Computed values

* Bi3S6Sb (space group C2/m, No. 12): r2SCAN net moment 0.00 μB per atom
* AlGaZn (space group P3m1, No. 156): PBEsol net moment 0.00 μB per atom
* Ba6GaZn2 (space group Fmmm, No. 69): optB86b-vdW net moment 0.00 μB per atom
* AlBFeO12P3 (space group P-6, No. 174): r²SCAN+U net moment 0.00 μB per atom
* AgCaLuTe3 (space group R3m, No. 160): r2SCAN net moment 0.00 μB per atom
* HfNa2NiO4 (space group C2/c, No. 15): r²SCAN+U net moment 0.00 μB per atom
* O4SnW (space group C2/c, No. 15): r²SCAN+rVV10 net moment 0.00 μB per atom
* FeCrO3 (space group R32): r²SCAN+U net moment 0.00 μB per atom
* O9Ta2Zr2 (space group Cmmm, No. 65): HSE06 net moment 0.00 μB per atom
* CaO6Ti2Zn (space group P4_2mc, No. 105): r²SCANh net moment 0.00 μB per atom
* In2Zr (space group I4_1/amd, No. 141): r2SCAN net moment 0.00 μB per atom
* Al4Ir (space group C2/m, No. 12): r2SCAN net moment 0.00 μB per atom
* AsLu3SSe (space group Imm2, No. 44): r2SCAN net moment 0.00 μB per atom
* BeCu2Se4Si (space group Pmn2_1, No. 31): r2SCAN net moment 0.00 μB per atom
* Na4(CN)2(CN2) (space group I-42d): r2SCAN net moment 0.00 μB per atom
* As10Co5Ni5Sc5TiZr4 (space group R3m, No. 160): r2SCAN net moment 0.00 μB per atom